Calculated properties

[r²SCAN] PbCs2O3 [Cmcm]: ion-clamped dielectric constant = 3.70, optical refractive index = 1.92, double refraction = 0.162, reflectance R (hν < Eg) = 0.100, electronic polarizability volume = 15.3 Å³ per formula unit, highest LO frequency of the IR-active modes = 602 cm-1